- ilmenite NaO3Sb, temperature: 300: Boltzmann equation in the hybrid HSE06 mean lattice thermal conductivity at 300 K by the Boltzmann equation in HSE06 9.22 W/(m K), lattice thermal conductivity in its worst direction at 300 K by the Boltzmann equation in HSE06 3.14 W/(m K), ratio of the best direction's lattice thermal conductivity to the worst's at 300 K by the Boltzmann equation in HSE06 3.90, mean width of the phonons, as a share of their frequency, at 300 K by the Boltzmann equation in HSE06 1.48 %, share of the lattice thermal conductivity that is tunnelling between modes at 300 K by the Boltzmann equation in HSE06 2.31 %
- TiNi2Cu in Pmmn: r2SCAN meta-GGA formation energy -0.33 eV per atom